DFT results

Task: estimate the r²SCAN on HSE06 geometries result for F on C's site next to a vacancy of Si in 4H-SiC (P63mc) (4H polytype, charge +2, spin 3/2, on the hexagonal site of Si and the quasi-cubic site of C, about Cs symmetry, nucleus: C with 3 Si at 1.84 to 1.85 Å, with the most spin, mean of 3 alike) (remark: a state with opposed spins is lower; not HSE06's ground state).
Answer: net spin within the atom's Voronoi cell 0.762 electrons

Q: What does r²SCAN + transition-state theory with a kT/h prefactor give for oxygen vacancy (V_O) close to the interface between amorphous ZrO2 and amorphous Al2O3 (1.9 Å into the amorphous Al2O3 from interface 1, total charge +1, reaction: H in the O vacancy → the vacancy + H on a nearby anion) (remark: one path at one site in one model; the products have a lower arrangement; not checked against measurements)?
A: The log10(k_reverse [s⁻¹]) at 125 °C, incl. ZPE is 1.3 and the log10(k_reverse [s⁻¹]) at 400 °C, incl. ZPE is 6.3.

Q: What does r²SCAN+rVV10 give for monoclinic HfO2 (P21/c) (-1% biaxial strain relative to the polar phase's (101) plane, lowest-energy orientation for this phase) (remark: not checked against measurements; the monoclinic phase is strongly distorted)?
A: The mean high-frequency relative permittivity is 4.54.

Task: estimate the transition-state theory on HSE06-D3(BJ)//r²SCAN+rVV10 result for the reaction Ru(tmm)(CO)3 → Ru(tmm)(CO)2* + CO (Ru(tmm)(CO)3 = tricarbonyl(trimethylenemethane)ruthenium) at a full inhibitor layer of ethanol (bound by EtOH + OH* → C2H5O* + H2O; 5.4 per nm²) on non-crystalline Al2O3 with 7.2 surface OH groups per square nanometer (1.11 nm² slab cell, gas phase at 10 Pa) (remark: not checked against measurements; from a constrained structure, not a true saddle; one patch of a glass that a learned potential made; the slab has a lower form; with estimated vibrations).
Answer: log10 of the rate constant from the adsorbed state in s⁻¹ at 250 °C -32.6

Q: What does RPBE give for interstitial F at the Σ3 (112)[1-10] symmetric tilt grain boundary in L12 Al3Sc (1 solute atom per 1.64 nm²) (remark: not checked against measurements)?
A: The E_seg at the most stable site, relative to a bulk Al3Sc interstitial site (negative = bound) is -1.01 eV.

Task: estimate the ωB97X-D3(BJ) result for gaseous Co(OAc)2 (name: bis(acetato)cobalt).
Answer: energy of zero-point vibrations 2.802 eV

Task: estimate the r2SCAN meta-GGA result for an In atom (bonded to 5 O; 2.68 Å from the defect) at interstitial H (charge +1; as a hydroxyl; nearest metals Ga at 2.3 Å, Zn at 2.7 Å, In at 2.7 Å, Ga at 2.9 Å and In at 2.9 Å) in amorphous InGaZnO_x (In/Ga/Zn molar ratio 1/3/2) (remark: such values missed their lab check, which had only other elements; a learned potential made the glass).
Answer: ¹¹⁵In NMR quadrupolar coupling parameter C_Q 296 MHz and electric field gradient asymmetry parameter 0.88

Task: estimate the harmonic transition-state theory on RPBE//rev-vdW-DF2 result for bond scission in SiCl3N(CH3)2* yielding SiCl2N(CH3)2* + Cl* on hexagonal MoSi2(10-11) terminated by Si atoms (remark: the saddle is mainly another motion than the bond's breaking; the reactant is unbound in this method, so this means little).
Answer: log10(kf/s⁻¹) at 200 °C -2.0, log10(kf/s⁻¹) at 300 °C 0.2 and log10(kf/s⁻¹) at 400 °C 1.8

Task: estimate the rev-vdW-DF2 result for the AbA-CaC stacking configuration of an R-type WS2-on-MoS2 bilayer (sites listed from the bottom up, capitals for anions, layers strained to match, external perpendicular electric field D/ε_0, positive pointing up, clamped ions) (remark: not checked against measurements).
Answer: stacking energy relative to AbA BcB in an external electric field of -2 V/nm 0.20 meV per unit cell, stacking energy relative to AbA BcB in an external electric field of -1 V/nm -0.40 meV per unit cell, stacking energy relative to AbA BcB in an external electric field of -0.4 V/nm -0.75 meV per unit cell, stacking energy relative to AbA BcB in an external electric field of 0 V/nm -0.99 meV per unit cell, stacking energy relative to AbA BcB in an external electric field of 0.4 V/nm -1.23 meV per unit cell and stacking energy relative to AbA BcB in an external electric field of 1 V/nm -1.58 meV per unit cell

Task: estimate the rev-vdW-DF2//r²SCAN+rVV10 result for the reaction MoO2Cl* + H2 → MoHO2* + HCl on amorphous MoO3 with 4.1 OH per nm² (a model of molybdenum's native oxide), carrying the product of O-H* + MoO2Cl2 → O-MoO2Cl* + HCl (supercell area of 1.46 nm²) (remark: not checked against measurements; an approximate top, which may be no true saddle; one patch of a glass that a learned potential made; the precursor's own reaction is doubtful).
Answer: activation energy from the adsorbed state 1.29 eV and apparent activation energy relative to the separated reactants 1.24 eV

Task: estimate the rev-vdW-DF2 result for the reaction Al(C2H5)3Cl* + RuCl(CO)3* → Al(C2H5)2Cl* + Ru(C2H5)Cl(CO)3* on Al-terminated RuAl(100) (remark: this method missed its lab check; a pose with a barely broken bond is lower; the barrier may be too low, as DFT didn't follow the whole path; the barrier may be far too high, as the path may not begin at the reactant's lowest pose; an earlier saddle may be higher).
Answer: ΔE‡ from the separately adsorbed reactants 2.29 eV

Q: What does r2SCAN meta-GGA give for Al-vacancy-assisted migration of Al-site Ge in Al (aluminium) (Fm-3m, no. 225) (path: the lowest for long-range travel)?
A: The migration barrier Em is 0.81 eV.

Q: What does transition-state theory on ωB97M-V//r²SCAN+rVV10 give for HfCl4 adsorbed on a full inhibitor layer of (3-aminopropyl)triethoxysilane (bound by APTES + H* → SiC7H18NO2* + C2H6O; 1.4 per nm²), less one molecule per cell, on non-crystalline SiO2 with 4.1 surface OH groups per square nanometer (supercell area of 1.45 nm²) (remark: not checked against measurements; one patch of a glass that a learned potential made; the slab has a lower form; with estimated vibrations)?
A: The Arrhenius parameter Ea of molecular desorption at 250 °C is 1.89 eV, the log10 of the molecular desorption rate constant in s⁻¹ at 150 °C is -5.5, the log10 of the molecular desorption rate constant in s⁻¹ at 250 °C is -1.2 and the log10 of the molecular desorption rate constant in s⁻¹ at 350 °C is 1.7.

Task: estimate the r²SCAN on r²SCAN+rVV10 geometries result for a C atom (bonded to 2 H, C and I) of gaseous iodoethane (EtI) (free molecule).
Answer: Bader atomic charge q(C) in the electronic ground state -0.12 e and C Bader charge (core-hole state, incl. hole charge) -1.08 e

Task: estimate the scalar-relativistic CCSD(T) result for an isolated system of one neutral gallium atom and one neutral barium atom (b = 0 trajectory on the lowest electronic state found, as a function of relative translational energy) (remark: not checked against measurements).
Answer: r_min at 1 eV 2.384 angstrom, r_min at 3 eV 2.143 angstrom, r_min at 10 eV 1.802 angstrom, r_min at 30 eV 1.490 angstrom, r_min at 100 eV 1.162 angstrom and r_min at 300 eV 0.902 angstrom

Q: What does r2SCAN meta-GGA give for an O atom (bonded to 1 In and 2 Ga; 1.50 Å from the defect) at interstitial H (charge +1; as a hydroxyl; nearest metals Ga at 2.4 Å, Ga at 2.5 Å, In at 2.5 Å, In at 2.6 Å and Ga at 3.1 Å) in a-InGaO (In:Ga = 1:1) (remark: such values missed their lab check; a learned potential made the glass)?
A: The ¹⁷O NMR quadrupolar coupling parameter C_Q is 3.18 MHz and the electric field gradient asymmetry parameter is 0.52.

Task: estimate the HSE06 on r²SCAN geometries result for an O atom (neighbours Zn at 1.92 Å (which has 3 O), Zn at 1.93 Å (4 O), Zn at 2.01 Å (4 O), In at 2.13 Å (6 O); 2.42 Å from the defect) with the most spin in its sphere at interstitial H (charge 0; as H on metal; nearest metals Zn at 1.6 Å, Zn at 1.7 Å, Zn at 2.8 Å, In at 2.9 Å and Zn at 3.4 Å) in a-InZnO (In:Zn = 1:3) (remark: a learned potential made the glass; the structure isn't a minimum in HSE06; this form is never the stable one in HSE06).
Answer: isotropic hyperfine interaction constant of the ¹⁷O nucleus -28.9 MHz, ¹⁷O hyperfine principal value (smallest in magnitude) 4.9 MHz, ¹⁷O HFC tensor principal value of intermediate magnitude 5.6 MHz and ¹⁷O hyperfine principal value (largest in magnitude) -97.2 MHz

Q: What does HSE06-D3(BJ)//r²SCAN+rVV10 give for the clean Sc2O3(111) surface of the bixbyite phase (cell area 1.67 nm²)?
A: The vacuum-referenced valence-band maximum (VBM) of the slab is -7.08 eV and the E_LUMO − E_vac of the slab is -1.97 eV.

Q: What does r2SCAN meta-GGA give for an O atom (bonded to 1 In and 2 Zn; to 2 In and 2 Zn without the defect; 2.71 Å from the defect) at an O vacancy holding one H (charge -1; as H on metal; the missing O was bonded to 3 In and 1 Zn; nearest metals In at 1.9 Å, In at 2.2 Å, In at 2.2 Å, In at 2.4 Å and Zn at 2.9 Å) in amorphous InGaZnO_x (In/Ga/Zn molar ratio 4/2/3) (remark: such values missed their lab check; a learned potential made the glass; it may ionize in a larger cell; metals trap two of the electrons, and in HSE06 such forms are almost never as stable as charge +1)?
A: The ¹⁷O NMR quadrupolar coupling parameter C_Q is 3.84 MHz and the electric field gradient asymmetry parameter is 0.84.

Task: estimate the ωB97X-D3(BJ) result for gaseous AlH2(NMe2)⁻ (doublet, anion of: (dimethylamido)dihydridoaluminium) (remark: the ion is at best metastable).
Answer: net atomic charge of aluminum in the Hirshfeld scheme -0.09 e, Hirshfeld partial charge of each terminal H ligand at the Al center -0.23 e, q_Hirshfeld(NMe2) -0.44 e, Al Hirshfeld spin population 0.79, Hirshfeld spin population ρ_spin of each single-atom H substituent on the central Al 0.05 and sum of Hirshfeld atomic spin populations over the dimethylamido ligand 0.12

Task: estimate the r²SCAN+rVV10 result for Pca21-phase HfO2 doped with 6.25% Gd and 3.12% Ce (cation-site basis) and containing 1.56% compensating O vacancies (O-site basis) (fully relaxed at zero stress, one Hf29Gd2CeO63 special quasirandom structure, uniform switching path that exchanges the polar and spacer layers) (remark: not checked against measurements; another path to the same state is lower).
Answer: ferroelectric switching barrier 89.5 meV per formula unit

Task: estimate the optB88-vdW//rev-vdW-DF2 result for c-[CCH(O)CHCCHCH]* → CHCCHCHCCHO* on W(110) (remark: the same calculation in rev-vdW-DF2 missed its lab check).
Answer: activation energy from the adsorbed reactant 0.29 eV

Q: What does rev-vdW-DF2 give for isolated chlorine adatom on an unsupported 2H-WS2 monolayer (remark: such values missed their lab check)?
A: The (+1/0) donor level above the valence band is -0.06 eV, the (+1/0) donor level below the conduction band is 1.92 eV, the vacuum-referenced (+1/0) charge transition level is -5.98 eV, the (0/-1) acceptor level above the valence band is 0.95 eV, the (0/-1) acceptor level below the conduction band is 0.91 eV and the vacuum-referenced (0/-1) charge transition level is -4.98 eV.

Task: estimate the HSE06 on r²SCAN geometries result for an added Rh atom in a-SiO2 (q = +2, EF = Eg/2 above the VBM, average of the lowest-energy sites of all cells) (remark: not checked against measurements; a learned potential made the glass).
Answer: formation energy with μ_Rh set to the energy of an isolated Rh atom 0.61 eV

Task: estimate the DFT-LDA result for Zn+Mo co-substituted rocksalt AlN (cation-site fractions: 6.25% Zn, 2.08% Mo) (zero stress, one Al44Zn3MoN48 special quasirandom structure (SQS)) (remark: the same calculation in r2SCAN+rVV10 missed its lab check).
Answer: E − Ewz 211.0 meV per formula unit

Q: What does DD-r²SCAN give for Ti(i) in β-trisilicon tetranitride (μ_tot(q = 0) = 2 μB, μ_tot(q = -1) = 1 μB, q = -1 in a metastable atomic configuration) (remark: one charge is never the lowest (negative U); such values missed their lab check)?
A: The relaxation energy in charge state 0, from the equilibrium geometry of charge state -1 is 0.66 eV, the S (q = 0, from the q = -1 geometry) is 13, the effective phonon energy ħΩ in charge state 0, along the 0/-1 configuration coordinate is 42 meV, the relaxation energy in charge state -1, from the equilibrium geometry of charge state 0 is 0.59 eV, the S (q = -1, from the q = 0 geometry) is 12 and the effective phonon energy ħΩ in charge state -1, along the 0/-1 configuration coordinate is 38 meV.

Task: estimate the transition-state theory on optB88-vdW//r²SCAN+rVV10 result for the reaction Hf(NEtMe)4 → Hf(NEtMe)3* + NEtMe* (Hf(NEtMe)4 = tetrakis(ethylmethylamido)hafnium) at a full inhibitor layer of ethanol (bound by EtOH → C2H5O* + ½ H2; 4.7 per nm²) on clean (111) surface of copper (1.48 nm² slab cell, gas phase at 10 Pa) (remark: not checked against measurements; from a constrained structure, not a true saddle; the inhibitors move aside, over an unknown barrier; with estimated vibrations).
Answer: log10 of the rate constant from the adsorbed state in s⁻¹ at 250 °C 2.0

Task: estimate the r²SCAN+rVV10 result for the etch step *Ga + *OH + HF(g) + NH3(g) → *Ga-F + H2O(g) + NH3(g) (HF turning OH into H2O, with NH3 as the proton's relay, with its F going to Ga) on a-InGaZnO4, surface OH number density = 6.9 per nm² (cell area 1.16 nm²) (remark: one patch of a glass that a learned potential made; the surface is metastable, as it has a lower form).
Answer: zero-point correction to the co-adsorption energy of both molecules before reaction 0.14 eV and ZPE correction to the reaction energy (separated reactants → separated products) 0.00 eV

Task: estimate the DFT (PBEsol) result for a single Cu adatom on the bare Ti termination of TiN(111) (no chemical reaction with the support) (remark: the same calculation in r2SCAN+rVV10 missed its lab check; the program warned about an electronic state; the slab's magnetism may be an artefact).
Answer: −E_ads, relative to the free atom (positive for stable adsorption) 3.85 eV

Q: What does PBE0-D3(BJ)//ωB97X-D3(BJ) give for the gas-phase dissociation SnMe3(OH) → SnMe3 + OH (remark: not checked against measurements)?
A: The 0 K bond dissociation energy is 3.94 eV.

Task: estimate the B2GP-PLYP-D3(BJ)//ωB97X-D3(BJ) result for dissociative electron capture by gaseous NiCl2(OH2) to form the NiCl2⁻ anion and neutral H2O (remark: not checked against measurements).
Answer: minimum energy thermochemically required for the reaction at 0 K -2.63 eV

Q: What does r²SCAN-D4/SMD//B3LYP-D4 give for Si-N bond breaking by H3PO4 (aqueous, SiO_xN_y cluster model Si(OSiH3)2(NH2)-NHSiH3) (3 additional explicit water molecules, 1 M etchant, associative mechanism) (remark: this method missed its lab check)?
A: The ΔG of the reactant complex vs. separated reactants (25 °C) is 0.7 kJ mol⁻¹, the Gibbs free energy change at 25 °C from the separated reactants to transition state 1 (Si-O bond-forming step) is 20.4 kJ mol⁻¹, the G(first intermediate, adduct) − G(separated reactants) at 25 °C is -13.6 kJ mol⁻¹, the relative Gibbs energy of TS2 (2 H transfers, 25 °C, separated reactants = 0) is 1.5 kJ mol⁻¹, the G(INT2, adduct) − G(separated reactants) at 25 °C is -21.6 kJ mol⁻¹ and the Gibbs free energy change from the isolated reactants to transition state 3 (silicon–nitrogen bond scission) at 25 °C is -5.6 kJ mol⁻¹.